Computed values

With r2SCAN, we obtain for a (111) slab of intermetallic LiNiAl2 (space group #225) (no spin) a surface formation energy of 1.40 J/m2.
Calculations on Al4B6O15 (space group #146) with a learned potential, quasi-harmonic to first order, on a structure that the potential relaxed and DFT didn't yield an average linear thermal expansion coefficient at room temperature (machine-learning potential) of 3.7 ×10⁻⁶ K⁻¹, a mean α_L (ML potential, 300–1000 K) of 5.5 ×10⁻⁶ K⁻¹, a thermodynamic Grüneisen parameter at room temperature computed with a machine-learned interatomic potential of 0.51, a MLIP-predicted isochoric thermal pressure coefficient at room temperature of 1.16 MPa/K, an α_a(300 K) from a machine-learned interatomic potential of 5.6 ×10⁻⁶ K⁻¹ and a coefficient of thermal expansion in the b direction at room temperature calculated with a machine learning interatomic potential of 5.6 ×10⁻⁶ K⁻¹.
Calculations on barium tungsten oxide (Ba3WO6) (space group #88) (temperature: 200) with Boltzmann equation in r2SCAN+U yield an average lattice thermal conductivity at 200 K from the Boltzmann transport equation with r2SCAN+U of 0.96 W/mK, a lowest directional κ_L at 200 K (r2SCAN+U, phonon BTE) of 0.86 W/mK, a ratio of maximum to minimum directional lattice thermal conductivity at 200 K from the Boltzmann transport equation with r2SCAN+U of 1.16, a r2SCAN+U BTE mode-averaged phonon linewidth normalized by frequency at 200 K of 3.73 % and a proportion of κ_lat due to intermode phonon tunnelling at 200 K (Boltzmann transport, r²SCAN+U) of 45.41 %.
With HSE06+D3, we obtain for AuCdCuSiTe4 (space group #82) a volume of 28.0 A^3/atom.
Calculations on NbIrSn (space group F-43m) with r2SCAN yield a total magnetic moment per atom of 0.00 μB/atom.
With r2SCAN, we obtain for a (20-1) slab of MoB2O6 (space group #5) a surface formation energy of 0.43 J/m2.
Calculations on bixbyite Al2O3 (space group Ia-3) with HSE06 yield a calculated electronic band gap of 7.37 eV. Experiment gives Al2O3 (phase not stated) a band gap of 8.8 eV.
With r2SCAN, we obtain for Zn2Be3Si5N10 (space group I212121) an E_f of -1.18 eV/atom.
With r2SCAN, we obtain for CaAsP2 (space group #2) a volume of 21.3 A^3/atom.
With MPB, on r2SCAN with the gap of G0W0 from r2SCAN, we obtain for orthorhombic SnSrO3 (space group #62) (gap: G0W0) a shortest wavelength with anomalous dispersion in a waveguide of 613 nm.
With r2SCAN+rVV10, we obtain for a (203) slab of intermetallic Pt3Zn2Ga (space group #123) a surface formation energy of 1.74 J/m2.
With r2SCAN with the gap of HSE06, with independent particles, we obtain for B8 BeSe a highest principal refractive index n_max (1550 nm) of 3.27.
With HSE06, we obtain for GeB39As37Te (space group P3) a mass per unit volume of 5.27 g/cm^3 and a signed distance to the hull of all other phases (positive above) of 51 meV/atom.
Calculations on Ta4Ge3As5 (space group #111) with PBEsol yield a volume of 16.8 A^3/atom.
With r2SCAN, we obtain for potassium germanide (K3Ge) (space group #1) (wavelength: 555, thickness: 200) a color coordinate a* of 1, a b* value of 2, a CIELAB chroma C*_ab of 3, a solar absorptance of a flat surface of 61 %, a luminous transmittance in daylight (200 nm film) of 1 % and an energy width of the hyperbolic regime of 0.00 eV.
Calculations on rubidium lithium iodide (RbLi2I3) (space group #44) with HSE06 yield a calculated minimum direct band gap of 4.74 eV.
Calculations on copper gold hydride (Cu3AuH) (space group #221) with r2SCAN yield a root-mean-square band velocity at E_F of 9.13 10⁵ m/s, a plasma energy along the a direction of 6.83 eV, a b-axis plasma frequency of 6.83 eV and a Drude plasma frequency for E ∥ c of 6.83 eV.
With Boltzmann equation in PET-OMat, on a structure that the potential relaxed and DFT didn't, we obtain for Ni3Cd2TeO8 (space group #212) (temperature: 300) (remark: without scattering by spins) an average phonon thermal conductivity at room temperature from Boltzmann transport with an ML potential of 5.66 W/mK, a phonon thermal conductivity in the direction of highest conductivity at room temperature from Boltzmann transport calculations with an ML potential of 5.66 W/mK, a LTC in the most thermally resistive direction at room temperature from the phonon Boltzmann equation with MLIP force constants of 5.66 W/mK, a κ_L,max/κ_L,min at room temperature (MLIP, BTE) of 1.00, a direction-averaged LTC in the isotopically pure limit at room temperature (MLP-based phonon BTE) of 5.71 W/mK and a MLIP lattice thermal conductivity in the a direction at room temperature from the phonon BTE of 5.66 W/mK.
Calculations on NbTaSi4P8 (space group #6) with r2SCAN+D4 yield a bulk modulus B of 51 GPa.
With r2SCAN, we obtain for lead indium oxide (PbIn8O8) (space group #225) an intermediate-to-maximum principal plasma frequency ratio of 1, a solar absorptance of a flat surface of 67 %, a luminous transmittance in daylight (10 nm film) of 69 %, a quasi-static Q_LSPR (−ε_1/ε_2) at 633 nm of 0.00, a reflectance at 633 nm of 32 % and a variation of reflectance R with polarisation at 633 nm of 0 points.
Calculations on Rb3As9P2 (space group Pbcn) with r2SCAN yield an ε_inf of 5.24.
With r2SCAN, we obtain for calcium tantalum niobium oxide (CaTaNbO6) (space group #33) a bulk modulus B of 138 GPa.
Calculations on cadmium zinc arsenide (CdZnAs4) (space group #22) (temperature: 300) with r2SCAN+rVV10 yield a κ_L,c(300 K) from DFT (r2SCAN) + phonon BTE of 4.90 W/mK.
With r2SCAN, we obtain for hafnium tantalum carbide (HfTaC2) (space group #166) an E_f of -0.94 eV/atom.
Calculations on CsRb2TlNd4Te8 (space group C2/m) with HSE06 (remark: 4f levels left out) yield a calculated electronic band gap of 1.92 eV.
With PBEsol, we obtain for a (10-11) slab of Sc4As3Te (space group #166) a surface formation energy of 1.16 J/m2.
With r2SCAN+rVV10, we obtain for lithium beryllium antimonide (LiBeSb) (space group #216) a mass per unit volume of 4.54 g/cm^3, a signed distance to the hull of all other phases (positive above) of -13 meV/atom and an E_coh of 3.11 eV/atom.
Calculations on vanadium beryllium nitride (V3BeN) (space group #63) with r2SCAN yield an E_f of -0.75 eV/atom.
With r2SCAN, we obtain for barium chromium osmium oxide (Ba2CrOsO6) (space group #225) (temperature: 300) a Γ_4ph/Γ_total of heat-carrying phonons at room temperature (r2SCAN, BTE) of 3.0 % and a phonon mean-free-path at a normalised accumulated thermal conductivity of 0.5 at room temperature (Peierls–Boltzmann equation, r²SCAN) of 64.3 nm.
Calculations on lanthanum indium arsenide (LaIn14As) (space group #123) with r2SCAN+rVV10 yield an intermediate-to-maximum principal plasma frequency ratio of 1, a solar absorptance of a flat surface of 12 %, a luminous transmittance in daylight (10 nm film) of 16 %, a quasi-static Q_LSPR (−ε_1/ε_2) at 532 nm of 2.49, a reflectance at 532 nm of 87 % and a variation of reflectance R with polarisation at 532 nm of 1 points.
With r2SCAN+U with independent particles and r2SCAN+U's gap, we obtain for La2CuAlO6 (space group R-3) a spread in the absorption edge across light polarizations of 0.07 eV, an ion-clamped dielectric constant within the independent-particle approximation (IPA) of 6.87 and an absorption coefficient at 589 nm of 30.97 per μm.
Calculations on In5Ta5O4(CN2)F20 (space group P4mm) with HSE06 (remark: without LO-TO splitting) yield a highest-frequency Γ mode without LO–TO splitting of 2266 cm-1.